compound  method  remark  reaction energy (each species adsorbed separately) [eV]
loss of one Cl atom from adsorbed BHCl to the Ru(0001) surface, leaving BH* and Cl*  rev-vdW-DF2  not checked against measurements  -0.51
the reaction CNH* → NH* + C* on Mo(111)  r2SCAN+rVV10//rev-vdW-DF2  not checked against measurements  -0.48